According to GGA-PBEsol, La3CaAu [Pm-3m] has a lowest optical phonon at the zone centre (negative if imaginary) of 22.26 cm⁻¹.
At the GGA-PBEsol level, Ta₂WMo₂C₅ [P3m1, #156] shows a lowest optical phonon at the zone centre (negative if imaginary) of 85.68 cm⁻¹, a resistivity from phonons at 300 K (in the basal plane) of 26.29 μΩ cm, a resistivity from phonons at 300 K (along c) of 80.65 μΩ cm, an electron-phonon coupling constant λ of 0.629 and an electrons' mean free path at 300 K of 4.761 nm.